First-principles data

## Mo2VTiO8 in P-1
r2SCAN+rVV10 results
remark: doubtful: it includes the strain energy of another functional's geometry
ΔEf: -2.51 eV atom⁻¹

## Ti3CN2 (001) surface in Immm, 18.0 Å slab
GGA-PBEsol results
electronic DOS in a window of about ±0.2 eV centered on the Fermi energy: 0.371 states/eV per atom

## CrAu3 in Pm-3m
GGA-PBEsol results
computed band gap: 0.00 eV

## AuO2 in I41/amd
PBE+D3(BJ) results
remark: doubtful: it includes the strain energy of another functional's geometry
ΔEf: 0.33 eV atom⁻¹

## Bi3SbSe3Te3, neutral Te vacancy (next to 4 Bi and 2 Sb) in a sheet, 20-atom cell
GGA-PBEsol results
remark: doubtful
WF: 4.91 eV

## Pd3P (010) surface in Pnma, 3.7 Å slab
GGA-PBEsol results
WF: 4.66 eV

## wurtzite zinc(II) oxide (10-10) surface, 11.4 Å slab
GGA-PBEsol results
remark: doubtful: it includes the strain energy of another functional's geometry
surface energy σ: 1.15 J/m2

## AlFe2B2 MAB phase (100) surface, 7.2 Å slab
GGA-PBEsol results
electronic DOS in a window of about ±0.2 eV centered on the Fermi energy: 0.712 states/eV per atom
spin polarization near the Fermi level: -22.09 %
highest spin magnetic moment among all atomic sites: 1.048 μ_B

## CoRh (11-20) surface in P-6m2, 8.0 Å slab
GGA-PBE results
surface energy σ: 2.32 J/m2

## In5P2AsSb2 in Cm
PET-OMat-S (machine-learned potential) results
Debye temperature derived from elastic moduli: 231.7 K

## α-Sr2VO4 in I4/mmm, (001) surface, 6.4 Å film
GGA-PBE results
mean NN distance: 2.148 angstrom
film thickness measured between the outermost atomic centers: 3.980 angstrom
shortest interatomic distance: 1.915 angstrom

## Sn3TiS4Se4 in Cm, S-site F (site 2 of 3), site fraction 1/8
GGA-PBEsol results
substitutional energy: -2.90 eV

## Sn4Ni3 (110) surface in C2/m, 3.9 Å slab
r²SCAN results
WF: 4.49 eV

## dibarium stannate in Pbam, Sn-site Ga, site fraction 1/4
GGA-PBE results
cell spin magnetic moment: 0.998 μ_B
highest spin magnetic moment among all atomic sites: 0.281 μ_B

## PbGe3 (11-20) surface in P3m1, 10.5 Å slab
GGA-PBEsol results
surface energy σ: 0.61 J/m2

## α-Ta2C in P-3m1, neutral C vacancy, 27-atom cell, C-rich
optB88-vdW results
remark: doubtful: it includes the strain energy of another functional's geometry
formation energy E_f: 3.29 eV

## niobium(IV) carbide in F-43m, Nb-site Sb, site fraction 1/16
PET-OMAD-S (machine-learned potential) results
substitutional energy: 3.23 eV

## Al2NP (11-20) surface in R3m, 6.9 Å slab
PBE+D3(BJ) results
remark: doubtful: it includes the strain energy of another functional's geometry
surface energy σ: 0.79 J/m2

## RuCePO in P4/nmm, O-site N, dopant: N, 25%
HSE results
remark: doubtful
cell spin magnetic moment: 3.009 μ_B

## WNbS2Te2 in P3m1
GGA-PBEsol results
remark: doubtful: it includes the strain energy of another functional's geometry
ΔEf: -0.64 eV atom⁻¹

## GaLiNa2As2 (110) surface in Cmce, 9.2 Å slab
GGA-PBE results
surface energy σ: 0.50 J/m2

## B6N5P in R3, neutral B-on-P antisite, 48-atom host supercell
mBJ results
computed maximum bandgap in the neighbourhood of the Fermi energy: 3.006 eV
computed energy gap between occupied and unoccupied states: 1.753 eV

## Sn2TiSe6 in P-3m1, Se-site As (site 3 of 3), site fraction 1/24
PBE+D3(BJ) results
remark: doubtful: the moment doesn't fit the electron count, so bands are partly filled on this k-mesh
cell spin magnetic moment: 0.787 μ_B
highest spin magnetic moment among all atomic sites: 0.145 μ_B

## Zn2CdMgO4 in Pm, neutral Cd-on-Mg antisite, 32-atom host supercell
AM05 results
computed maximum bandgap in the neighbourhood of the Fermi energy: 0.687 eV
computed energy gap between occupied and unoccupied states: 0.687 eV

## Pb3Se2Te (100) surface in Immm, 8.9 Å slab
GGA-PBE results
remark: doubtful: the k-mesh, or the interpolation on it, may be too coarse
surface energy σ: 0.20 J/m2

## w-boron nitride (10-10) surface, 4.4 Å slab
HSE results
EA: 0.93 eV
experiment: BN (cubic, F-43m): electron affinity = -0.3 eV

## PdRbCsBr3Cl3 in C2
SCAN results
remark: doubtful: it includes the strain energy of another functional's geometry
mixing energy relative to CsRbPdCl6 and CsRbPdBr6 in the F-43m structure: 3.550 meV atom⁻¹

## Zn3CuAg (11-20) surface in P3m1, 6.4 Å slab
DFT-LDA results
computed band gap: 0.00 eV

## IrSi2 in Fm-3m, (111) surface, 16.4 Å film
r²SCAN results
WF: 5.11 eV

## CdCaSi2O6 in C2/c, neutral vacancy on the O sublattice (site 1 of 3), relative to the pure elements, supercell of 40 atoms
r2SCAN+rVV10 results
remark: doubtful: it includes the strain energy of another functional's geometry
formation energy E_f: 6.47 eV

## ZrS2, neutral Zr vacancy in a sheet, 36-atom cell, Zr-rich
GGA-PBEsol results
formation energy E_f: 7.14 eV

## Janus SnSSe in P3m1, sheet, 1 layer
PBE+D3(BJ) results
energy of cleavage: 0.34 J/m2